Simulation summary

| formula | case | functional | remark | result |
|---|---|---|---|---|
| SiH(CH3)3* dissociation into SiH(CH3)2* and CH3* on O-precovered Mo(110) (10.7 O/nm²) | supercell area of 1.12 nm² | harmonic transition-state theory on r2SCAN+rVV10//rev-vdW-DF2 | the same calculation in rev-vdW-DF2 missed its lab check on clean surfaces' barriers; the layer has a lower arrangement that the search missed; a lower path, on which other bonds change too, may exist; may be too fast, as any rise to the separated fragments isn't counted; further bonds break past the saddle | log₁₀ of the forward rate constant k_f (s⁻¹) at 200 °C -6.9; log₁₀ of the forward rate constant k_f (s⁻¹) at 300 °C -3.7; log₁₀ of the forward rate constant k_f (s⁻¹) at 400 °C -1.4; decadic logarithm of the reactive sticking coefficient at 300 °C in the absence of blocking by the layer -9.0 |
| the reaction chd* → cyclo[CH2CHCHCHCHCH]* + H* on Ru(0001) precovered with 1.9 (Cp) per nm² | 1.59 nm² cell, chd: 1,3-cyclohexadiene | harmonic transition-state theory on r2SCAN+rVV10//rev-vdW-DF2 | the same calculation in rev-vdW-DF2 missed its lab check on clean surfaces' barriers; may be too fast, as any rise to the separated fragments isn't counted | log₁₀ of the forward rate constant k_f (s⁻¹) at 200 °C 12.9; log₁₀ of the forward rate constant k_f (s⁻¹) at 300 °C 12.9; log₁₀ of the forward rate constant k_f (s⁻¹) at 400 °C 13.0 |
| reaction CO2* → CO* + O* on Ir(211) precovered with 9.1 CO per nm² | supercell area of 1.09 nm² | harmonic transition-state theory on rev-vdW-DF2 | this method missed its lab check on clean surfaces' barriers | log₁₀ of the forward rate constant k_f (s⁻¹) at 200 °C -0.1; log₁₀ of the forward rate constant k_f (s⁻¹) at 300 °C 1.8; log₁₀ of the forward rate constant k_f (s⁻¹) at 400 °C 3.1; log10 of the reverse rate coefficient in s⁻¹ per surface site at 300 °C, for unit coverages of the reacting species 6.3; decadic logarithm of the reactive sticking coefficient at 300 °C in the absence of blocking by the layer -11.3 |
| loss of one Cl atom from adsorbed Al(CH3)Cl2 to the Rh(100) surface, leaving Al(CH3)Cl* and Cl* | - | harmonic transition-state theory on optB88-vdW//rev-vdW-DF2 | the same calculation in rev-vdW-DF2 missed its lab check on barriers | log₁₀ of the forward rate constant k_f (s⁻¹) at 200 °C 11.5; log₁₀ of the forward rate constant k_f (s⁻¹) at 300 °C 11.7; log₁₀ of the forward rate constant k_f (s⁻¹) at 400 °C 11.9; log10 of the reverse rate coefficient in s⁻¹ per surface site at 300 °C, for unit coverages of the reacting species 8.9; log10 of the reaction probability per incident gas molecule at 300 °C 0.0 |
| transfer of one hydrogen atom from AlH(CH3)2* to the surface, leaving Al(CH3)2*, on NiAl(110) (Al/Ni-terminated, 3.2 preadsorbed PF3/nm²) | supercell area of 0.94 nm² | harmonic transition-state theory on RPBE//rev-vdW-DF2 | - | log₁₀ of the forward rate constant k_f (s⁻¹) at 200 °C 13.0; log₁₀ of the forward rate constant k_f (s⁻¹) at 300 °C 13.1; log₁₀ of the forward rate constant k_f (s⁻¹) at 400 °C 13.1; log10 of the reverse rate coefficient in s⁻¹ per surface site at 300 °C, for unit coverages of the reacting species 11.1; decadic logarithm of the reactive sticking coefficient at 300 °C in the absence of blocking by the layer -2.1 |
| the reaction RuH2(PF3)* → RuH(PF3)* + H* on Al/Ru-terminated RuAl(110) | - | harmonic transition-state theory on rev-vdW-DF2 | this method missed its lab check on barriers; a ligand is bound by another atom than usual | log₁₀ of the forward rate constant k_f (s⁻¹) at 200 °C 12.4; log₁₀ of the forward rate constant k_f (s⁻¹) at 300 °C 12.6; log₁₀ of the forward rate constant k_f (s⁻¹) at 400 °C 12.7; log10 of the reverse rate coefficient in s⁻¹ per surface site at 300 °C, for unit coverages of the reacting species 9.3 |